DFT results

* La3In2Ga (P-3m1): MACE-MPA-0 (machine-learned potential) shear modulus (Hill average) 16.43 GPa, Young's modulus (Hill average) 44.25 GPa, elastic constant C11 77.88 GPa, elastic constant C12 37.31 GPa, elastic constant C13 27.67 GPa, elastic constant C33 91.91 GPa
* monoclinic ScNiTiSi2 (No. 12): PET-OMat-S (machine-learned potential) shear modulus (Hill average) 75.51 GPa, Young's modulus (Hill average) 190.9 GPa, Poisson's ratio (Hill average) 0.264, longitudinal speed of sound in a polycrystal 7.173 km/s, transverse speed of sound in a polycrystal 4.062 km/s, elastic Debye temperature 544.5 K
* tetragonal CdZn4S3Se2 (No. 119): Stillinger-Weber (force field) shear modulus (Hill average) 27.94 GPa, Young's modulus (Hill average) 74.53 GPa, elastic constant C11 120.5 GPa, elastic constant C12 47.80 GPa, elastic constant C13 57.97 GPa, elastic constant C33 104.6 GPa
* trigonal Ga6P3AsSb2 (No. 156): DFT (PBEsol) shear modulus (Hill average) 40.46 GPa, Young's modulus (Hill average) 101.0 GPa, elastic constant C11 126.5 GPa, elastic constant C12 39.32 GPa, elastic constant C13 32.29 GPa, elastic constant C33 140.4 GPa